Computed values

HISS gives O interstitial in amorphous InGaZnO4 (cooling rate 3 K/ps) (at a site where it rests at charge 0 as a peroxide ion, with O bonded to Ga at 2.06 Å, In at 2.37 Å, In at 2.44 Å, and O bonded to Ga at 1.86 Å, In at 2.44 Å) (remark: a learned potential made the glass; not checked against measurements, and a related check on crystals missed; a single hole may be bound too weakly; one site in one model) a (-2/-1) double acceptor level below the conduction band of 1.75 eV and a (-2/-1) double acceptor level above the valence band of 1.75 eV.

DD-PBE0 predicts that an O vacancy in amorphous In-Ga-Zn oxide (In:Ga:Zn = 2:1:2) (161-atom sample no. 1) (remark: a learned potential made the glass; not checked against measurements) has a thermodynamic (+2/0) level measured downwards from the conduction band minimum, with the site optimized separately for each charge state of -0.13 eV.